First-principles data

compound & symmetry & system & theory & result & experiment \\
\hline
monoclinic NiCu5 & C2/m & - & WC & electronic density of states near the Fermi level (within about 0.2 eV) 0.422 states/eV per atom & - \\
B2 CaPd & - & - & GGA-PBEsol & electronic density of states near the Fermi level (within about 0.2 eV) 0.393 states/eV per atom; direction-averaged ωp 4.754 eV; orientationally averaged ρλ figure of merit 16.26 10⁻¹⁶ Ω m² & - \\
cubic CaP6 & Pm-3m & - & r²SCAN & electronic density of states near the Fermi level (within about 0.2 eV) 0.401 states/eV per atom & - \\
trigonal AgCu2Au & P3m1 & (10-10) biaxial strain, ε = +2.4% & revPBE & electronic density of states near the Fermi level (within about 0.2 eV) 0.308 states/eV per atom; average vF 11.04 10⁵ m/s; average of the two in-plane principal stresses (tension taken as positive) 3.197 GPa & - \\
delta2-MoN & - & - & rSCAN & electronic density of states near the Fermi level (within about 0.2 eV) 0.449 states/eV per atom; average vF 7.230 10⁵ m/s & - \\
rhombohedral ZrMoN2 & R-3m & - & optB88-vdW & electronic density of states near the Fermi level (within about 0.2 eV) 0.558 states/eV per atom & - \\
TaWSe4 & - & sheet & GGA-PBE & electronic density of states near the Fermi level (within about 0.2 eV) 0.523 states/eV per atom & - \\
trigonal Co3Ta2Si4 & P-3m1 & - & r²SCAN & electronic density of states near the Fermi level (within about 0.2 eV) 0.393 states/eV per atom & - \\
cubic Rh & Fm-3m & - & GGA-PBE & electronic density of states near the Fermi level (within about 0.2 eV) 1.383 states/eV per atom; average vF 5.853 10⁵ m/s; modulus of rigidity (Hill average) 155.0 GPa; Young's modulus (Voigt–Reuss–Hill average) 387.2 GPa; single-crystal elastic constant C11 414.0 GPa; single-crystal elastic constant C44 186.7 GPa & shear modulus 153 GPa, Young's modulus 386.4 GPa (298 K), C11 413 GPa (single crystal), C44 184 GPa (single crystal) \\
Sc3RuC4 & Immm & - & LDA & electronic density of states near the Fermi level (within about 0.2 eV) 0.362 states/eV per atom & - \\
rocksalt ZrN & - & - & PBE+SOC & electronic density of states near the Fermi level (within about 0.2 eV) 0.337 states/eV per atom; average vF 10.06 10⁵ m/s & - \\
monoclinic HfW2TiSi4 & Pm & - & LDA & electronic density of states near the Fermi level (within about 0.2 eV) 0.350 states/eV per atom & - \\